DFT results

Formula & System & Method & Remark & Oxygen-17 quadrupolar coupling C_Q [MHz] \\
\hline
amorphous InGaZnO$_{4}$ quenched at 270 K/ps & O atom (bonded to 3 In; 2.24 Å from the defect) at an O vacancy holding one H (charge -1; as H on metal; the missing O was bonded to 2 In and 1 Ga; nearest metals Zn at 1.7 Å, In at 2.0 Å, In at 2.5 Å, Zn at 3.0 Å and Ga at 3.5 Å) & HSE06 on r2SCAN geometries & such values missed their lab check; a learned potential made the glass; it may ionize in a larger cell; metals trap two of the electrons, and in HSE06 such forms are almost never as stable as charge +1 & 5.80 \\